| Formula | Symmetry | Case | Method | Remark | Net magnetic moment [μB per atom] |
|---|---|---|---|---|---|
| BaSrUCoO6 | F-43m | - | PBEsol+U | - | 0.30 |
| Gd2B3C2 | Cmmm, orthorhombic | - | GGA-PBEsol | - | 2.02 |
| TiCo2Si | - | (110) film, about 8 Å thick, with Rh for the outermost Co | HSE | doubtful | 0.33 |
| MnBiS2Br (100) surface | C2/m, monoclinic | 12.5 Å film | DFT-LDA | not the ground state | 1.00 |
| magnesium copper oxide (Mg4CuO5) | I4/mmm, tetragonal | (110) slab, 6.3 Å film | HSE | - | 0.10 |
| sodium chromium oxide (Na3CrO4) | I-42m, tetragonal | (100) slab, 7.5 Å film | HSE | - | 0.12 |
| MnCuGa intermetallic | P-62m, hexagonal | (10-10) slab, 14.1 Å film | GGA-PBEsol | - | 1.06 |
| MoIr2Co intermetallic | I4/mmm, tetragonal | (100) slab, 5.7 Å film | r²SCAN | - | 0.57 |
| Mn2Co4Ga2C | - | (101) film, about 8 Å thick (on the ordered crystal's own axes), with Fe for the outermost Co | GGA-PBEsol | - | 1.15 |
| GdCuO2 | R-3m | - | PBEsol+SOC | - | 1.74 |
| HoTl3 | Pm-3m | (111) surface, 5.4 Å film | r²SCAN | - | 0.89 |
| chromium bromide (CrBr2) | P4_2/mnm, tetragonal | (001) slab, 5.6 Å film | r²SCAN+rVV10 | - | 1.33 |
| magnesium cobalt oxide (MgCoO3) | R-3, rhombohedral | (0001) slab, 4.5 Å film | HSE | - | 0.20 |
| Pd2Ni | Immm | - | r²SCAN | - | 0.53 |
| Mn6Co5Ni | Immm | - | DFT-LDA | - | 2.11 |
| NaOsOCl4 | C2/m | sheet, 2 layers | HSE06+D3(BJ) | doubtful | 0.20 |